Formula; Symmetry; Case; Method; Remark; Result
Hf3Te2; I4/mmm; +2.4% biaxial strain in the (001) plane; r²SCAN+D3(BJ); -; volume per atom 25.4 Å^3/atom
Ag3AsO4; P-43n; -; rSCAN; -; N(E) within ~0.4 eV of EF 0.247 states/eV per atom
BiEu2Sb2; Immm; +2% uniaxial strain along [010]; DFT-PBEsol; -; volume per atom 30.0 Å^3/atom
Ga2Al2Sc3N7; R3m; -; MACE-MPA-0 (machine-learned potential); -; "stiffness matrix element C44 100.5 GPa; Voigt-Reuss-Hill Poisson ratio ν_VRH 0.278; polycrystalline longitudinal sound velocity 8.645 km/s; polycrystalline transverse sound velocity 4.795 km/s; Debye temperature from elastic constants 735.2 K"
WScN3; Pmc21; -; DFT-r2SCAN; -; "direction-averaged hole mass mh (harmonic mean) 0.937 mₑ; optical transition energy (median) 5.069 eV"
Mo2Ti2Nb3; R-3m; -; DFT-r2SCAN; -; "calculated density 7.961 g/cm3; mean nearest-neighbour (NN) spacing 2.656 Å; lattice constant a 4.607 Å; unit cell dimension c 19.28 Å; average nearest-neighbor distance at the 14-coordinate Ti site 2.986 Å"
Ga4AlAsBi4; Imm2; -; PET-OMat-S (machine-learned potential); -; volume per atom 31.6 Å^3/atom
YbI2; Pnnm; -; DFT-r2SCAN; -; B0 21 GPa
LiPt3Sr2Sb4; P-4m2; -; r²SCAN+SOC; -; volume per atom 23.5 Å^3/atom
Rb2MnF5; P4/mmm; on the lattice of Cs2MnF5; rSCAN; -; net magnetic moment μ 0.50 μ_B/atom
Ga3La; I4/mmm; on the lattice of YGa3; DFT-HSE06; -; calculated E_gap 0.00 eV
Hg5MgS6; R32; -; DFT-r2SCAN; doubtful; heat of formation -0.36 eV per atom
WSnS4; P-4m2; on the lattice of TiSnS4; TPSS; -; N(E) within ~0.4 eV of EF 0.362 states/eV per atom
C24H14N2O2Se2; P21/c; -; HSE06+D3; doubtful: two programs disagree under rVV10; direction-averaged hole mass mh (harmonic mean) 4.319 mₑ
Sn4SbAs2; Ama2; -; DFT-r2SCAN; doubtful: it includes the strain energy of another functional's geometry; heat of formation 0.04 eV per atom
AlGa2InSb4; Aem2; -; DFT-PBEsol; -; "absorption edge at α = 10 μm⁻¹ 1.370 eV; R(589 nm) 45.43 %; refractive index at 589 nm 4.210; optical constant k at λ = 589 nm 1.928; refractive index at 193 nm 0.714; optical constant k at λ = 193 nm 2.105"